First-principles data

Calculations on HfO2 (Pca2₁) doped with Sn at 25% of the cation sublattice (stress-free, one Hf24Sn8O64 SQS, homogeneous ferroelectric reversal along the tetragonal-mediated path) with DFT (LDA) (remark: the same calculation in r2SCAN+rVV10 missed its lab check; the tetragonal structure is distorted; real films switch at far lower fields) yield an ideal coercive field from the steepest point of the switching energy profile, forward of 18.6 MV/cm and a backward-switching intrinsic Ec, from the steepest gradient of the energy–polarization path of 12.6 MV/cm.
Calculations on ZrO2 (Pca2₁) doped with Si at 6.25% of the cation sublattice (ε = -1% (biaxial), (001) film, Zr30Si2O64 SQS supercell, uniform P reversal, spacer and polar layers trading places) with DFT (LDA) (remark: the same calculation in r2SCAN+rVV10 missed its lab check; real films switch at far lower fields) yield an ideal coercive field from the steepest point of the switching energy profile, forward of 7.6 MV/cm and a backward-switching intrinsic Ec, from the steepest gradient of the energy–polarization path of 8.0 MV/cm.